Calculated properties

## tetragonal Ti₅WAu₂ (space group P4̄m2)
PET-OMat-S (machine-learned potential) results
modulus of rigidity (Hill average): 72.79 GPa
VRH-averaged elastic modulus E: 188.9 GPa
C11: 274.0 GPa
C12: 93.59 GPa
C13: 90.24 GPa
C33: 307.9 GPa

## monoclinic BiSbSSe₂ (space group C2/m)
rVV10 results
modulus of rigidity (Hill average): 22.10 GPa
VRH-averaged elastic modulus E: 55.67 GPa
maximum phonon frequency at Γ (simulation cell): 233.3 cm⁻¹
Poisson's ratio νH in the Hill approximation: 0.260

## trigonal Zn₆S₃SeTe₂ (space group P3m1)
PET-OMAD-S (machine-learned potential) results
modulus of rigidity (Hill average): 27.45 GPa
VRH-averaged elastic modulus E: 71.72 GPa
C11: 98.84 GPa
C12: 46.21 GPa
C13: 36.76 GPa
C33: 118.2 GPa

## tetragonal InAl₂GaSb₄ (space group I4̄)
PET-OMAD-S+D3(BJ) (machine-learned potential) results
modulus of rigidity (Hill average): 26.12 GPa
VRH-averaged elastic modulus E: 67.29 GPa
maximum phonon frequency at Γ (simulation cell): 332.5 cm⁻¹
energy of mixing ΔE_mix (reference states: InAl₃Sb₄ and InGa₃Sb₄, both in space group I4̄2m): 2.596 meV/atom
Poisson's ratio νH in the Hill approximation: 0.288
hardness (Vickers, empirical estimate): 3.944 GPa

## rhombohedral In₇As₆Sb (space group R3m)
PET-OMAD-S+D3(BJ) (machine-learned potential) results
modulus of rigidity (Hill average): 23.72 GPa
VRH-averaged elastic modulus E: 62.44 GPa
C11: 93.40 GPa
C12: 40.19 GPa
C13: 35.29 GPa
C33: 102.0 GPa

## RaPdO3 (space group P63mc)
PET-MAD-S 1.6 (machine-learned potential) results
modulus of rigidity (Hill average): 31.67 GPa
VRH-averaged elastic modulus E: 83.19 GPa
C11: 126.4 GPa
C12: 48.71 GPa
C13: 32.71 GPa
C33: 194.2 GPa

## rhombohedral Bi₂S₂Se (space group R3m)
MACE-MPA-0+D3(BJ) (machine-learned potential) results
modulus of rigidity (Hill average): 18.67 GPa
VRH-averaged elastic modulus E: 48.66 GPa
C11: 83.01 GPa
C12: 31.88 GPa
C13: 30.26 GPa
C33: 42.32 GPa

## Cd2HgZnTeSe2S (space group Pm)
PBEsol results
modulus of rigidity (Hill average): 17.30 GPa
VRH-averaged elastic modulus E: 46.76 GPa
maximum phonon frequency at Γ (simulation cell): 259.7 cm⁻¹
energy of mixing ΔE_mix (reference states: Cd₂HgZnSe₃S and Cd₂HgZnTe₃S, both in space group Pmm2): 8.129 meV/atom
Poisson's ratio νH in the Hill approximation: 0.352
polycrystalline P-wave velocity: 3.496 km s⁻¹